{"compound": "MgZr3Sc3Sn", "space_group": "No. 6", "method": "r²SCAN", "mean distance from Zr to its 12 nearest neighbours [Å]": 3.181, "mean distance from Sc to its 12 nearest neighbours [Å]": 3.187}
{"compound": "Zn5SeTe4", "space_group": "Cm", "system": "neutral Zn-on-Te antisite (site 4 of 4), 30-atom cell", "method": "HSE", "theoretical widest gap near the Fermi level [eV]": 1.103, "theoretical gap between filled and empty levels [eV]": 1.103}
{"compound": "BaZn2Si2", "space_group": "I4/mmm", "system": "(100) surface, 8.9 Å film", "method": "PET-OMAD-S (machine-learned potential)", "surface energy [J/m²]": 0.81}
{"compound": "Nb2VCN2", "space_group": "No. 156", "system": "neutral vanadium monovacancy (next to 6 N), supercell of 48 atoms", "method": "HISS", "net spin moment of the cell [μB]": 7.052, "largest spin moment on one atom [μB]": 1.103}
{"compound": "IrNiCu4Ag", "space_group": "Cm", "method": "HSE", "density of states within about 0.4 eV of the Fermi level [states/eV per atom]": 0.395, "energy of mixing from IrNiCu5 and IrNiAg5 in the Cm structure [meV/atom]": 43.91}
{"compound": "Bi2O2Se (bismuth oxyselenide)", "space_group": "No. 139", "system": "substitutional Cr on the Bi site, 1-in-10 replacement", "method": "r²SCAN", "net spin moment of the cell [μB]": 3}
{"compound": "YLuO3", "space_group": "No. 161", "system": "neutral antisite Y on the Lu sublattice, 30-atom simulation cell, with respect to the elemental phases", "method": "HSE", "defect formation energy [eV]": -0.07}
{"compound": "In3Al2Sb5", "space_group": "No. 44", "method": "HSE", "volume [Å³ per atom]": 32.6}
{"compound": "Pb7SnSe3Te5", "space_group": "No. 1", "system": "substitutional Na on the Pb site (site 2 of 7), 1-in-14 replacement", "method": "rev-vdW-DF2", "remark": "doubtful: it includes the strain energy of another functional's geometry", "substitution energy [eV]": -0.41}
{"compound": "Au4Sn2Bi3(110) surface", "space_group": "No. 12", "system": "7.9-Å-thick slab", "method": "r2SCAN+SOC", "density of states within about 0.2 eV of the Fermi level [states/eV per atom]": 0.375}
{"compound": "Cu5Sb(010) surface", "space_group": "No. 12", "system": "7.5-Å-thick slab", "method": "SevenNet-0 (machine-learned potential)", "surface energy [J/m²]": 1.05}
{"compound": "Co4Ni3", "space_group": "No. 176", "method": "MEAM (force field)", "remark": "without LO-TO splitting", "top optical phonon [cm⁻¹]": 308}